First-principles data

Formula & Space group & Case & Theory & Remark & Result \\
\hline
SnHgSeTe & - & nanosheet & LDA & doubtful & work function 4.98 eV \\
Zn3SSe2 & Imm2 & - & LDA & - & atomic volume 20.7 Å³ per atom \\